Calculated properties

With DFT (PBE), we obtain for zinc replacing platinum (Zn(Pt)) in orthorhombic platinum silicide (Pnma) (1 in 16) a ΔE_sub of 2.21 eV. Calculations on aluminum replacing germanium (Al(Ge)) in Ru4GeSi3 (R3) (1 in 4) with PET-OMAD-S+D3(BJ) (machine-learned potential) yield a ΔE_sub of -0.48 eV. Calculations on P substituting for O (3-fold site) in MgTiO3 (C2/m) (1 in 18) with TPSS (remark: doubtful: it includes the strain energy of another functional's geometry) yield a ΔE_sub of 6.78 eV. With PBEsol+D3(BJ), we obtain for aluminum replacing silicon (Al(Si)) in rutile-type silica (1 in 16) (remark: doubtful: it includes the strain energy of another functional's geometry) a ΔE_sub of 1.13 eV.